First-principles data

At the r2SCAN meta-GGA level, In₅Ru₄La₉ [I4/mmm] shows a mean Bader basin volume (La) of 25.3 Å³, a mean Bader basin volume (Ru) of 25.4 Å³ and a mean Bader basin volume (In) of 33.2 Å³.